amorphous In-Ga-Zn oxide (In:Ga:Zn = 2:1:1), O atom (neighbours Ga at 1.86 Å (which has 4 O), Zn at 1.92 Å (4 O), In at 2.14 Å (6 O)), defect-free, quenched sample 6
functional: r2SCAN ΔSCF
remark: not checked against measurements; a learned potential made the glass
EB(O 1s) − ⟨EB(O 1s, defect-free film)⟩: -0.07 eV

Si2N2O [Cmc21], vacancy of O next to a vacancy of O, charge -2, atom: O with 2 Si at 1.63 Å, 3.4 Å from the defect
functional: r2SCAN ΔSCF
remark: such values missed their lab check
O 1s core-level shift relative to the perfect crystal: -1.28 eV
O 1s initial-state CLS vs. defect-free bulk: -1.20 eV
ΔEB(O 1s) due to final-state effects (vs. the pristine host): -0.08 eV

amorphous Ga2O3, O atom (neighbours Ga at 1.79 Å (which has 4 O), Ga at 1.91 Å (5 O), Ga at 2.19 Å (4 O); 2.47 Å from the defect) at an O vacancy holding one H (charge -1; as H on metal; the missing O was bonded to 3 Ga; nearest metals Ga at 1.7 Å, Ga at 1.9 Å, Ga at 2.2 Å, Ga at 2.7 Å and Ga at 3.2 Å)
functional: r2SCAN ΔSCF
remark: not checked against measurements; a learned potential made the glass; metals trap two of the electrons, and in HSE06 such forms are almost never as stable as charge +1; without the cell's charged background, about 0.2 eV higher per unit of positive charge
EB(O 1s) − ⟨EB(O 1s, defect-free film)⟩: -0.90 eV

amorphous HfO2/amorphous In3GaZn2O8 heterostructure, O atom (bonded to 4 Hf at 2.03 to 2.42 Å; 4.8 Å into the amorphous HfO2 from the interface) in a stack
functional: HSE06 ΔSCF
remark: atoms' shifts narrowly missed their lab check; one small model of the interface; includes this model's interface dipole
O 1s BE shift (reference: mean peak position inside the amorphous In3GaZn2O8 film): 0.07 eV

amorphous InGaZnO4 with a low mass density of 5.53 g cm⁻³, O atom (of a hydroxyl; neighbours Zn at 1.96 Å (which has 5 O), Zn at 2.11 Å (5 O), In at 2.26 Å (5 O); H at 0.974 Å; 0.97 Å from the defect) at interstitial H (charge +1; as a hydroxyl; nearest metals Zn at 2.3 Å, Zn at 2.4 Å, In at 2.5 Å, Ga at 2.7 Å and Ga at 3.4 Å)
functional: r2SCAN ΔSCF
remark: a learned potential made the glass; without the cell's charged background, about 0.2 eV higher per unit of positive charge
EB(O 1s) − ⟨EB(O 1s, defect-free film)⟩: 1.62 eV

amorphous HfO2/amorphous SiO2 heterostructure, O atom (bonded to 3 Hf at 2.00 to 2.65 Å; 3.8 Å from the defect's centre; 4.2 Å into the amorphous HfO2 from the interface) at a regular Hf atom (as a self-trapping site) (charge -2; 2.0 Å into the amorphous HfO2 from the interface) in a stack
functional: r2SCAN ΔSCF on HSE06 geometries
remark: atoms' shifts narrowly missed their lab check; one small model of the interface; includes a wider rearrangement of the stack
O 1s core-level shift (CLS) referenced to the same atom in the defect-free cell: -0.70 eV

(010)-oriented monoclinic HfO2 between two (001)-oriented TiN electrodes with O added at an areal density of 3.7 nm⁻², added O atom (bonded to 6 Ti at 2.17 to 2.22 Å; 4.2 Å into the electrode from the electrode's outer plane) at O on N's site (4.2 Å into the electrode from the electrode's outer plane) in a stack
functional: LAK ΔSCF on r2SCAN geometries
remark: atoms' shifts narrowly missed their lab check; one small model of the interface; the shift's zero is unsure by a few tenths of an eV; includes this model's interface dipole
BE(O 1s) − mean BE(O 1s in defect-free monoclinic HfO2(010), 3–5.5 Å from the metal): 0.49 eV

alpha-Al2O3 [R-3c, #167], H interstitial defect neighboring a H interstitial defect, charge +2, atom: O with 1 H at 0.99 Å and 3 Al at 1.90 to 2.03 Å, 1.0 Å from the defect
functional: PBEsol ΔSCF on r2SCAN geometries
remark: such values missed their lab check
O 1s core-level shift relative to the perfect crystal: 2.33 eV

CH3-functionalized a-SiO2 with 4.1 Si-CH3 sites per nm², O atom (bonded to O and Si of the surface) of adsorbed atomic O, θ = 0.69 nm⁻²
functional: PBEsol ΔSCF on r2SCAN+rVV10 geometries
remark: not checked against measurements; one small patch, and a learned potential made the glass; at best metastable, as a reacted form is lower; a bond of the surface opens; less sure, as electrons probably drifted into a level that the hole pulls down
shift in O 1s core ionisation energy relative to oxygen attached to 2 H in H2O gas: -1.74 eV

amorphous In-Ga mixed oxide with a molar In-to-Ga ratio of 3:1, O atom (neighbours Ga at 1.83 Å (which has 4 O), In at 2.11 Å (5 O), In at 2.19 Å (6 O)), quenched structure 1, no defects
functional: HSE06 ΔSCF on r2SCAN geometries
remark: not checked against measurements; a learned potential made the glass
EB(O 1s) − ⟨EB(O 1s, defect-free film)⟩: 0.58 eV

uncovered (111) face of CoSi2 with a terminal silicon–cobalt–silicon trilayer, O atom (in CO; bonded to C) of reacted Mo(CO)6 (split into C5MoO5 (on Co and Si) and CO (on Co)), θ = 0.91 nm⁻²
functional: RPBE ΔSCF on r2SCAN+rVV10 geometries
remark: not checked against measurements; other products may be lower
core-level shift (CLS) of O 1s, after addition of the surface's pre-adsorption work function, with respect to O bound to C in the free hexacarbonylmolybdenum(0) molecule: -2.61 eV

HfO2/GaAs(110) stack, O atom (bonded to 3 Hf at 1.99 to 2.14 Å; 2.0 Å into the amorphous HfO2 from the interface) in a stack
functional: PBEsol ΔSCF on HSE06 geometries
remark: atoms' shifts narrowly missed their lab check; one small model of the interface
O 1s BE shift (reference: mean peak position inside the amorphous HfO2 film): -0.33 eV
initial-state component of the oxygen 1s chemical shift from the mean peak position inside the amorphous HfO2: -0.19 eV
O 1s final-state shift vs. the mean BE inside the a-HfO2 layer: -0.14 eV